Computed values

r2SCAN gives a Ga dangling bond (backed by three N) with Mg in place of the Ga near the interface of Al2SiO5 on GaN(0001) (0.8 Å into the GaN from interface 1, the Ga face, (0001), of GaN against Al2SiO5) (remark: one site in one model; not checked against measurements) a passivation reaction energy (negative if exothermic) exchanging atoms with hcp Mg and α-Ga (Fermi level at mid-gap of GaN) of -1.03 eV.
HISS gives an Mg-for-Ga substitution at a Ga dangling bond with three N back-bonds near the interface of Si3N4 on polar GaN surfaces (interface 1 (Si3N4 on Ga-polar GaN(0001)), 0.6 Å into the GaN) (remark: one site in one model; a hybrid's energy for a metal is a doubtful reference; not checked against measurements) a passivation reaction energy (negative if exothermic) exchanging atoms with hcp Mg and α-Ga (Fermi level at mid-gap of GaN) of -0.68 eV.
r2SCAN predicts that a Ga dangling bond (backed by two As and one O) with Mg in place of the Ga near the interface of Al2O3 on cation-terminated In0.5Ga0.5As(001) (bottom cation-terminated (001) In0.5Ga0.5As/Al2O3 interface #2, site 0.3 Å into In0.5Ga0.5As) (remark: one site in one model; the defect moves or rebonds away from this site; not checked against measurements) has a passivation reaction energy (negative if exothermic) exchanging atoms with hcp Mg and α-Ga (Fermi level at mid-gap of In0.5Ga0.5As) of -1.48 eV.